DFT results

We ran r2SCAN+U on Co3C2O10Se2 (C2/m) (600 K) and found that its percentage ratio of third-order to harmonic forces under classical thermal sampling is 19, its four-phonon share of heat-carrying phonon scattering in per cent is 24 and its coherence contribution to lattice thermal conductivity in percent is 27.
We ran r2SCAN+U on Sr3ZnNiO6 (R-3c) (at 600 K) and found that its percentage ratio of third-order to harmonic forces under classical thermal sampling is 20, its four-phonon share of heat-carrying phonon scattering in per cent is 13 and its coherence contribution to lattice thermal conductivity in percent is 24.
When SrGeTeO6 (P312) (600 K) is calculated with r2SCAN meta-GGA, the percentage ratio of third-order to harmonic forces under classical thermal sampling is 18, the four-phonon share of heat-carrying phonon scattering in per cent is 9 and the coherence contribution to lattice thermal conductivity in percent is 7.
We ran r2SCAN meta-GGA on CuNd2KS4 (Cmcm) (300 K) and found that its percentage ratio of third-order to harmonic forces under classical thermal sampling is 21, its four-phonon share of heat-carrying phonon scattering in per cent is 16 and its coherence contribution to lattice thermal conductivity in percent is 8.
When ScY5N6 (C2/m) (600 K) is calculated with r2SCAN meta-GGA, the percentage ratio of third-order to harmonic forces under classical thermal sampling is 15 and the four-phonon share of heat-carrying phonon scattering in per cent is 25.
When BiRbO2 (C2/c) (300 K) is calculated with r2SCAN meta-GGA, the percentage ratio of third-order to harmonic forces under classical thermal sampling is 21, the four-phonon share of heat-carrying phonon scattering in per cent is 11 and the coherence contribution to lattice thermal conductivity in percent is 7.
When ScGa7N8 (Cm) (at 300 K) is calculated with r2SCAN meta-GGA, the percentage ratio of third-order to harmonic forces under classical thermal sampling is 14 and the four-phonon share of heat-carrying phonon scattering in per cent is 3.
We ran r2SCAN meta-GGA on PdRb2F4 (P4/mmm) (300 K) and found that its percentage ratio of third-order to harmonic forces under classical thermal sampling is 25, its four-phonon share of heat-carrying phonon scattering in per cent is 19 and its coherence contribution to lattice thermal conductivity in percent is 14.
We ran r2SCAN meta-GGA on L21 CrRu2Ge (600 K) and found that its percentage ratio of third-order to harmonic forces under classical thermal sampling is 16, its four-phonon share of heat-carrying phonon scattering in per cent is 19 and its coherence contribution to lattice thermal conductivity in percent is 2.
When TaIrMgO6 (P4_2nm) (600 K) is calculated with r2SCAN meta-GGA, the percentage ratio of third-order to harmonic forces under classical thermal sampling is 21, the four-phonon share of heat-carrying phonon scattering in per cent is 9 and the coherence contribution to lattice thermal conductivity in percent is 12.
We ran r2SCAN+rVV10 on Ca3AsBr3 (Pm-3m) (at 300 K) and found that its percentage ratio of third-order to harmonic forces under classical thermal sampling is 19, its four-phonon share of heat-carrying phonon scattering in per cent is 31 and its coherence contribution to lattice thermal conductivity in percent is 10.
We ran r2SCAN+U on Ba3Co3TeO14P2 (P321) (300 K) and found that its percentage ratio of third-order to harmonic forces under classical thermal sampling is 14, its four-phonon share of heat-carrying phonon scattering in per cent is 16 and its coherence contribution to lattice thermal conductivity in percent is 24.